DFT results

With DFT (r2SCAN), we obtain for one F atom replacing one O atom in amorphous In-Ga oxide (In:Ga atomic ratio 1:5) (O site, first coordination shell in the undefected structure: 3 Ga at 1.84, 1.90, 1.98 Å) (remark: a learned potential made the glass; not checked against measurements; one site in one model) an O-vacancy filling reaction energy vs. ½F2 (q_empty = +2, q_filled = +1, EF at CBM, favorable below zero) of -3.67 eV.
With DFT (r2SCAN), we obtain for Pd diffusion by exchange with a vacancy in MoSi2 (space group I4/mmm, no. 139) (Si-site substitutional–vacancy pair, vacancy also on the Si site) (remark: not checked against measurements; may not be converged with the cell's size) a solute–vacancy binding enthalpy at 0 K (positive when the pair is bound) of 0.19 eV.
Calculations on substitutional zinc (Zn_Si) near the interface in an amorphous SiO2-on-InGaZnO4 stack, both layers amorphous (1.1 Å from interface 1 in a-SiO2, coordinated by 4 O) with DFT (r2SCAN) (remark: one site in one model; a metastable level in HSE06; includes a wider rearrangement of the stack; not converged with the cell's size; the same calculation in HSE06 missed its lab check) yield an Et − Ev (-1/-2), a-InGaZnO4 of 0.54 eV.
Calculations on one Sr atom on defect-free freestanding single-layer 1T-HfS2 (at the site where it adsorbs) with r2SCAN+rVV10 yield a Bader effective charge of Sr, positive for electron loss of 1.57 e and a closest Sr–S distance of 2.75 Å.
Calculations on an N dangling bond (backed by two Si) near the interface of Si3N4 on the polar faces of Al0.25Ga0.75N (4.8 Å into the amorphous Si3N4 from interface 2, the N face, (000-1), of Al0.25Ga0.75N against Si3N4, total charge 0, reaction: N-H + H′2 → N-H′ + HH′) with r2SCAN + harmonic transition-state theory (remark: one path at one site in one model; more than one step, with one saddle converged; HSE06 and r2SCAN have different tops; only H's modes are counted; no tunnelling; not checked against measurements) yield a forward-rate isotope ratio, H over D, at T = 125 °C of 3.9, a forward-rate isotope ratio, H over D, at T = 400 °C of 2.9, a hydrogen/deuterium rate ratio of the back reaction at 125 °C of 3.9 and a hydrogen/deuterium rate ratio of the back reaction at 400 °C of 2.9.
Calculations on the band of the C-H stretch of CH bonded to two O (one mode per cell) at the reacting site after the step O-Ru(C5H5)* + HCOOH → O-Ru(O2CH)* + CpH (earlier: RuCp2 binds at O-H and loses Cp as CpH) on low-cristobalite SiO2(101) (single-silanol coverage: 4.9 nm⁻²) (cell area 1.6 nm²) with DFT (PBEsol) (remark: not checked against measurements; the product may have lower forms) yield an infrared intensity I⊥ (per cell, field perpendicular to the surface plane) of 3.8 km/mol.
With r2SCAN ΔSCF on HSE06 geometries, we obtain for an O atom (bonded to 1 H at 0.98 Å, 1 Si at 1.68 Å and 1 Hf at 2.33 Å; bonded to the added H; 1.5 Å into the amorphous SiO2 from the interface) at an O vacancy with added 2 H (charge +4; 0.1 Å into the amorphous SiO2 from the interface) in a stack of amorphous SiO2 with a monoclinic HfO2(001) overlayer (remark: atoms' shifts narrowly missed their lab check; one small model of the interface; the passivant doesn't stay bonded at the defect; includes this model's interface dipole) an O 1s core-electron binding energy (CEBE) minus its mean inside the monoclinic HfO2 without the defect of 4.13 eV.
With DFT (PBEsol), we obtain for the band of the bend of OH bonded to Ga and In (the higher in wavenumber of 2 such; one mode per cell) at the reacting site before the step O-ZrCl3* + H2O → O-ZrCl2(OH)* + HCl (earlier: ZrCl4 binds at O-H and loses Cl as HCl) on amorphous InGaZnO4 surface with 6.9 OH groups per nm² (cell area 1.2 nm²) (remark: not checked against measurements; one small patch, and a learned potential made the glass; other bonds also changed, which the equation doesn't show) an infrared intensity I⊥ (per cell, field perpendicular to the surface plane) of 14 km/mol.
Calculations on the reaction SiH2OC(CH3)(CHC(CH3)(O))* → acac* + SiH2* on Co/Si-terminated CoSi2(110) (acac: acetylacetonate) with r2SCAN+rVV10//rev-vdW-DF2 (remark: the same calculation in rev-vdW-DF2 missed its lab check) yield an activation barrier relative to the adsorbed reactant of 1.14 eV.
Calculations on the point defect C_Zn in zinc-blende ZnSe (charge state 0, 1×10²⁰ defects per cm³) with PBEsol (partly with r2SCAN force constants) + T-matrix and Boltzmann transport (remark: the same calculation in r2SCAN missed its lab check; from a small supercell, whose images affect the defect strongly) yield a lattice thermal conductivity suppression (1 − κL/κL,0) at 300 K of 42 % and an additional thermal resistivity at 300 K of 40 m K/kW.
With HSE06 ΔSCF on r2SCAN geometries, we obtain for Ga on Al's site next to Si on Al's site in α-Al2O3 (space group R-3c) (charge +1, atom: Ga with 6 O at 1.88 to 2.18 Å, part of the defect) (remark: such values missed their lab check, which had only other elements) a Ga 2p core-level binding energy shift relative to substitutional Ga on the Al site in charge state 0 of 0.45 eV.
Calculations on a Si dangling bond (backed by three Si) near the interface of HfO2 on Si(001) (0.6 Å into the Si from interface 1, the upper (001) face of Si against HfO2, total charge -1, reaction: Si-H + H in a bond of the channel → bare Si + H2) with r2SCAN + harmonic transition-state theory (remark: one path at one site in one model; only H's modes are counted; no tunnelling; the same calculation in HSE06 missed its lab check) yield a forward-rate isotope ratio, H over D, at T = 125 °C of 3.0 and a forward-rate isotope ratio, H over D, at T = 400 °C of 2.0.
With LAK on r2SCAN geometries, we obtain for heavily Ga-doped Si3Ge (P-4m2) with 0.694% substitution on the Si sublattice (2.5×10²⁰ cm⁻³) (ordered (non-random) alloy, ordered array of neutral dopants, site adjacent to 2 Si and 2 Ge atoms, undoped-host r2SCAN cell, site point group C2v, SOC off) (remark: not checked against measurements; another form is close in energy, and other methods may prefer it) a scattering potential of the dopant for valence band holes (product of cell volume and r.m.s. matrix element, wave vector change 0.40 Å⁻¹, 0.08 eV from the band edge) of 220 eV Å³.
Calculations on the F_O–C_O center in c-In2O3 (charge -1, C1 symmetry, local vibrational mode: the 3rd highest of 3, in a phonon gap) with DFT (r2SCAN) (remark: its lab check passed, but had no case like this) yield a change in harmonic vibrational frequency on ¹⁸O labelling of a neighbouring ¹⁶O atom of -0.8 cm^-1.
With LAK on r2SCAN geometries, we obtain for heavily Te-doped InN (P6₃mc) at a doping level of 8.9×10²⁰ cm⁻³ (2.78% of N replaced) (periodically repeated neutral dopants, lattice constants fixed at the undoped r2SCAN values, no SOC) (remark: the same calculation in HSE06 missed its lab check) a calculated host band gap change from the same number of free electrons alone (jellium countercharge, no dopant atoms) of -0.018 eV, an optical band gap widening (undoped host, same electron concentration, jellium background) of 1.662 eV, a conductivity effective mass of the undoped host with an equal electron concentration in jellium of 0.413 m₀ and a bare plasma frequency ωp of the dopant-free host with equally many electrons in jellium of 1.72 eV.
Calculations on an additional tin atom in the amorphous Zr2Al2O7 matrix (averaged over the lowest-energy site in each cell) with PBEsol on r2SCAN geometries (remark: not checked against measurements; a learned potential made the glass) yield a (+4/+2) level relative to the valence band maximum of 1.55 eV.
Calculations on a CH3C surface species on NiSi(010) with Ni and Si in the outermost layer (axis lengths b < a < c) with rev-vdW-DF2 yield a net charge of the adsorbed species by Bader analysis of -1.45 e, an adsorption-induced work function shift Δφ for a surface area of 1.16 nm² per adsorbate of -0.22 eV and a highest-frequency harmonic mode of the adsorbate of 2982 cm^-1.
With DFT (r2SCAN), we obtain for the Y_Hf–Sr_Hf center in ordered Hf0.5Zr0.5O2 (space group Pc, no. 7) (polar orthorhombic phase, Hf and Zr in alternate (001) planes, charge -1, atom: Y with 8 O at 2.11 to 2.61 Å, part of the defect) a ground-state q_Bader(Y) of 2.22 e.
Calculations on the V_Ga–Sc_Ga center in wurtzite GaN (global-minimum configuration found for each charge state) with hybrid DFT (HSE06) (remark: not checked against measurements) yield a minimum eigenvalue of the elastic dipole tensor P(q = -2), electron chemical potential at the VBM (positive for a defect that expands the host) of 8.0 eV, an intermediate principal value of the elastic dipole tensor (positive = expansive) for charge state -2, Fermi level at the VBM of 11.5 eV and a highest principal component of the elastic dipole tensor, P_max (charge state -2, Fermi level at the valence band maximum, positive for expansion of the host) of 13.4 eV.
With PBE0-D3(BJ)/SMD//B3LYP-D4, we obtain for the cleavage of the Si–O bond by H3PO4 in water for the Si(OSiH3)(OH)2-OSiH3 cluster model of SiO2 (with 6 extra explicit water molecules and 1 M etchant, via an associative route) (remark: this method missed its lab check; the change with temperature is unreliable) a log₁₀(k_TST/s⁻¹) per bond (80 °C, [etchant] = 1 M) of 0.6 and a log₁₀(k_TST/s⁻¹) per bond (160 °C, [etchant] = 1 M) of 0.7.
With r2SCAN+rVV10, we obtain for a bilayer of GaSe-type In2SeTe (Te-In-In-Se from the bottom) on GaSe-type In2SeTe (Se-In-In-Te from the bottom) sliding from AbbA BaaB to AbbA CbbC stacking (anion positions in capital letters, lowest atomic plane first) (remark: not checked against measurements) a cell parameter a (kept at the isolated-layer value) of 4.154 Å, a magnitude of the electrostatic potential step across a lone GaSe-type In2SeTe layer on this lattice of 0.290 V, an interlayer binding energy (in AbbA BaaB stacking) of 14.84 meV/Å², a sliding barrier out of AbbA BaaB stacking of 22.90 meV per unit cell, a sliding barrier per area (out of AbbA BaaB stacking) of 1.532 meV/Å² and an interlayer sliding barrier from the AbbA CbbC stacking of 14.29 meV per unit cell.
Calculations on an O atom (of a hydroxyl; neighbours Ga at 1.86 Å (which has 4 O), Zn at 2.02 Å (5 O); H at 0.969 Å; 0.97 Å from the defect) at interstitial H (charge +1; as a hydroxyl; nearest metals Ga at 2.3 Å, Zn at 2.5 Å, Ga at 2.5 Å, Ga at 2.5 Å and Zn at 2.8 Å) in amorphous In-Ga-Zn-O (In:Ga:Zn = 1:4:1) (spectral broadening 1 eV, measured ZnO peak used as the energy calibration standard) with r2SCAN with half a core hole (remark: such values missed their lab check; a learned potential made the glass) yield an O K-edge absorption threshold (taken at a cross-section of 0.25 Mb) of 534.42 eV, a spectral centroid Ec of the oxygen K-edge absorption in the range 528 to 548 eV of 540.33 eV, an O K-edge NEXAFS peak position (1st of 3) of 537.1 eV, an absorption peak position E_peak at the O K edge (peak 2 of 3) of 539.4 eV and an E_peak (O K-edge absorption, peak 3 of 3) of 542.8 eV.
Calculations on In–As bond oxidation in InCl2(H2O)-AsH2 (InAs cluster model) by aqueous H2O2 (extra explicit H2O: 3, etchant: 1 M, path: alternative to the lowest found, mechanism: one-step oxidation) with r2SCAN-D4/SMD//B3LYP-D4 (remark: this method missed its lab check; a closed shell was kept, though an open one is lower; the metal has fewer neighbors than in many solids, so may react far more easily than its film; the metal may hold too few waters; ωB97M-V's barriers on metals are below measured ones) yield a free energy of activation ΔG_act (25 °C, max. rise from reactants or any prior minimum) of 49.5 kJ/mol.
Calculations on an O atom (neighbours Zn at 1.87 Å (which has 4 O), Zn at 2.00 Å (4 O), Zn at 2.04 Å (4 O), Zn at 2.05 Å (4 O)) in amorphous oxide of Ga and Zn in the atomic ratio 1:5 (pristine structure from quench run 7, 1 eV line broadening, absolute energy scale set by the measured peak of ZnO) with r2SCAN with a full core hole (remark: such values missed their lab check; a learned potential made the glass) yield an O K-edge absorption threshold (taken at a cross-section of 0.25 Mb) of 531.77 eV, a spectral centroid Ec of the oxygen K-edge absorption in the range 528 to 548 eV of 539.00 eV, an O K-edge NEXAFS peak position (1st of 4) of 533.6 eV, an absorption peak position E_peak at the O K edge (peak 2 of 4) of 537.6 eV, an E_peak (O K-edge absorption, peak 3 of 4) of 540.6 eV and a X-ray absorption peak energy Ep (O K edge, 4th of 4 peaks) of 544.8 eV.
With optB88-vdW//rev-vdW-DF2, we obtain for atomic Br adsorbed on Sc/Si-terminated ScSi(010) (axes c < a < b) (remark: the same calculation in rev-vdW-DF2 missed its lab check on binding energies) a free energy of adsorption with harmonic vibrational contributions at 200 °C and 10 Pa of -3.45 eV, a free energy of adsorption with harmonic vibrational contributions at 300 °C and 10 Pa of -3.25 eV and a free energy of adsorption with harmonic vibrational contributions at 400 °C and 10 Pa of -3.05 eV.
With DFT (PBEsol), we obtain for Mg_5 on clean Si(100)-p(2×2) with buckled dimers (lowest total energy among the structures sampled, no cluster-surface reaction) (remark: the same calculation in r2SCAN+rVV10 missed its lab check; an atom lies within the surface; a cluster changed between flat and heaped in this method) an E/atom above the bulk metal of -0.25 eV, an E_bind per atom, free-atom reference (positive = stable) of 1.97 eV and an E_3 + E_2 − EN (adsorbed clusters, N the total number of atoms) of 0.57 eV.
Calculations on the etch step (*NH)2(*O)SiF + HCl(g) → (*NH)(*O)SiClF + *NH2 (HCl breaking the Si-N back bond) on a-Si2N2O with coverages of 1.7 nm⁻² for NH2, 3.4 nm⁻² for OH and 3.4 nm⁻² for NH (initial-state bond distances at the Si site: 1.59 Å to F, 1.64 Å to O, 1.69 and 1.71 Å to N, with the 1.71 Å bond breaking, surface cell of 1.18 nm²) with HSE06-D3(BJ)//r2SCAN+rVV10 (remark: not checked against measurements; its edge-sharing tetrahedra may be unusually reactive; one patch of a glass that a learned potential made; one site of one small amorphous model; the surface is metastable, as it has a lower form) yield a reaction energy from separated reactants to product of -0.66 eV.
Calculations on the point defect Fe_Al in ordered Ga0.875Al0.125As (space group F-43m, no. 216) (atomically ordered alloy) with DFT (r2SCAN) yield a QTAIM charge of the Fe atom with the defect in the 0 charge state of 0.84 e and a QTAIM charge of the Fe atom with the defect in the -1 charge state of 0.73 e.
Calculations on the reaction B-O + HBr → B-Br + H-O of one molecule with one B-O bond in borophosphosilicate glass with a 3:2:14 molar ratio of boron to phosphorus to silicon (model composition Si28B6P4O75) (one site chosen for a low-lying TS, bond length 1.38 Å, attacked B neighbors: 3 O, leaving O neighbors: 1 B + 1 Si, B–O–Si angle: 127°) with r2SCAN on r2SCAN+rVV10 geometries (remark: not checked against measurements; the glass is a bond-switching model) yield a relative energy ΔE of the reactant complex (free gas + empty glass = 0) of -0.23 eV.
Calculations on a Zn atom (bonded to 4 O; 2.78 Å from the defect) at interstitial H (charge -1; as H on metal; nearest metals In at 1.8 Å, In at 1.9 Å, Zn at 2.8 Å, Ga at 2.9 Å and Zn at 3.2 Å) in amorphous In-Ga-Zn-O (In:Ga:Zn = 5:1:3) with HSE06 on r2SCAN geometries (remark: such values missed their lab check; a learned potential made the glass; usually not the lowest form at this charge) yield a ⁶⁷Zn NQCC (C_Q) of -20.1 MHz.
Calculations on the band of the bend of CH bonded to two C and Pt (mixed with the rock of CH3 bonded to Pt; the 6th highest in wavenumber of 6 such; 3 modes per cell) at the reacting site after the step Pt(MeCp)Me3 → C9H15Pt* + H* (Pt(MeCp)Me3 dissociates at a C-H bond of the ring's methyl) on Ir(111), with a quarter layer of O in fcc hollows (2×2) (1.0 nm² cell) with DFT (PBEsol) (remark: not checked against measurements; the product may have lower forms) yield an infrared intensity I⊥ (per cell, field perpendicular to the surface plane) of 7.4 km/mol.
Calculations on an O atom (bonded to 2 Ga and 1 Zn; 3.43 Å from the defect) at an O vacancy with one H 3.5 Å away (charge -1; as H on metal; the missing O was bonded to 2 In and 1 Zn; the metals nearest to the vacant site are In at 1.6 Å, Zn at 1.7 Å, Zn at 1.8 Å, In at 3.6 Å and Zn at 4.0 Å) in amorphous In-Ga-Zn-O (In:Ga:Zn = 2:1:2) with LAK on r2SCAN geometries (remark: such values missed their lab check; a learned potential made the glass; metals trap two of the electrons, and in HSE06 such forms are almost never as stable as charge +1) yield a C_Q(¹⁷O) of 3.78 MHz.